Calculated properties

HgInAlTe4 (I-4) | PBE+D3 | CBM effective mass: 0.11 m_e
Ir1 Ni3 Si8 (Cmmm) | GFN1-xTB (tight binding) | cell volume per atom: 15.4 Å³/atom
Sn2CdSeTe2 (P3m1) | GGA-PBE (remark: without LO-TO splitting) | top zone-centre optical mode: 134 cm⁻¹
Cu2 In1 O4 Sc1 (P-3m1) | r²SCAN | calculated band gap E<sub>g</sub>: 0.96 eV